Computed values

At the WC level, HfPdGe (No. 187) shows a calculated VBM–CBM gap of 0.0 eV.

According to PET-OMat-S+D3(BJ) (machine-learned potential), In2GaN3 (No. 164) (ε_[0001] = +0.75%, uniaxial) has a V/N of 12 A^3/atom.

At the AM05+SOC level, MgCu2-type YNi2 (in the CmNi2 lattice) shows a density of electronic states g(E) within roughly 0.2 eV on either side of the Fermi level of 0.509 states/eV per atom and a maximum atom-resolved spin moment of 0.000 μB.

At the PET-OMAD-S (machine-learned potential) level, In2Ga2BAs5 (I-4m2) (+4.5% uniaxial strain along [110]) shows a lowest Γ-point phonon frequency excluding acoustic modes (imaginary reported as negative) of 45.34 1/cm.

According to HSE06, TaMoCN (No. 160) has a ΔEf of -0.5 eV/atom.

According to LDA (VWN), Ba2PbSrO4 (Cmmm) (remark: doubtful: it includes the strain energy of another functional's geometry) has an enthalpy of mixing ΔH_mix from the Cmmm end members Ba3SrO4 and Pb3SrO4 of -6.489 meV atom⁻¹.

At the PBEsol+D3(BJ) level, YSF (No. 186) shows a lowest Γ-point phonon frequency excluding acoustic modes (imaginary reported as negative) of 61.10 1/cm, an average electronic part of the relative permittivity of 4.703, a static refractive index n(0) averaged over directions of 2.169 and an extraordinary minus ordinary refractive index of 0.073.

At the PBEsol level, CdHBr (No. 1) shows a V/N of 27 A^3/atom.